{"formula": "ordered In₀.₂₅Ga₀.₂₅Al₀.₅P", "sg": "P-4m2", "xc": "SCAN", "theoretical energy band gap [eV]": 1.89}
{"formula": "ordered Mg₀.₂Cd₀.₂Zn₀.₆O", "sg": "R3m", "xc": "DFT-HSE06", "theoretical energy band gap [eV]": 2.03}
{"formula": "GaMoO₄F", "sg": "P4/nmm", "case": "under 8 GPa pressure", "xc": "HSE12s", "theoretical energy band gap [eV]": 5.03}
{"formula": "nickel disilicide", "sg": "Fm-3m", "case": "-2.25% biaxial strain parallel to (110), zero out-of-plane strain", "xc": "DFT-HSE06", "theoretical energy band gap [eV]": 0.00}
{"formula": "ReMoS₃Te", "sg": "P3m1", "case": "under 1.5 GPa pressure", "xc": "HSE06+D3(BJ)", "theoretical energy band gap [eV]": 0.00}
{"formula": "Ca₂Mn₃As₂O₂", "sg": "I-4m2", "xc": "DFT-HSE06", "theoretical energy band gap [eV]": 0.00}
{"formula": "SrCaBiSbO6", "sg": "R3", "xc": "GW (G0W0 from PBEsol)", "theoretical energy band gap [eV]": 3.69}
{"formula": "Y₂TiInN", "sg": "P4/mmm", "case": "constrained to the Y₂HfInN lattice", "xc": "r²SCAN+rVV10", "theoretical energy band gap [eV]": 0.00}
{"formula": "Hf₃TiIn", "sg": "Imm2", "case": "uniaxial strain ∥ [100]: +2%", "xc": "DFT (LDA)", "theoretical energy band gap [eV]": 0.00}
{"formula": "BaPdZn₂", "sg": "R-3m", "case": "biaxially strained by +3.6% in the (0001) plane", "xc": "DFT-HSE06", "theoretical energy band gap [eV]": 0.00}
{"formula": "B4 zinc monoxide", "case": "biaxially strained by -1% in the (10-10) plane", "xc": "DFT-HSE06", "theoretical energy band gap [eV]": 2.52, "experimental value": "unstrained ZnO (wurtzite, P63mc): band gap 3.2 eV"}
{"formula": "ScInO₂ClBr", "sg": "Pmm2", "xc": "DD-RSH-CAM", "theoretical energy band gap [eV]": 5.21}